Computed values

According to DFT (r2SCAN), non-polar orthorhombic Hf₀.₅Zr₀.₅O₂ (space group Pbcn) co-doped with 12.5 cat.% Al and 6.25 cat.% Mo (stress-free, one quasi-random Hf13Zr13Al4Mo2O64 cell) (remark: not checked against measurements) has a shortest edge of the pseudocubic cell of 4.878 Å, a middle edge of the pseudocubic cell of 5.145 Å and a longest edge of the pseudocubic cell of 5.665 Å. At the HSE06 on r²SCAN geometries level, a Zn atom (bonded to 4 O; 3.92 Å from the defect) at interstitial H (charge -1; as a hydroxyl; nearest metals Zn at 2.4 Å, In at 2.5 Å, Zn at 2.6 Å, Zn at 3.0 Å and In at 3.0 Å) in amorphous indium gallium zinc oxide with an atomic ratio of In:Ga:Zn = 2:1:2 (remark: such values missed their lab check; a learned potential made the glass; it may ionize in a larger cell; metals trap two of the electrons, and in HSE06 such forms are almost never as stable as charge +1; includes a lasting rearrangement of the glass) shows a quadrupole coupling C_Q of ⁶⁷Zn of 39.4 MHz.